DFT results

| Formula | Space group | Functional | Hole eff. mass (directional harmonic avg.) [mₑ] |
|---|---|---|---|
| rhombohedral Y₂ScGaN₄ | #166 | DFT-PBE | 0.566 |
| RbAgI2 | P-3m1 | DFT-PBEsol | 0.834 |